Simulation summary

We ran DFT-r2SCAN on ZrY2O5 in C2/c, #15 and found that its formation enthalpy is -3.77 eV per atom.

We ran r2SCAN+rVV10 on Sc2AgTl in Fm-3m and found that its volume per atom is 21.1 A^3/atom.

We ran HSE06+D3 on Sb2OS2 in P4/nmm and found that its net spin moment is 0.00 μB per atom.

When Cu2SiSeS2 in Imm2 is calculated with DFT-HSE06, the formation enthalpy is -0.53 eV per atom.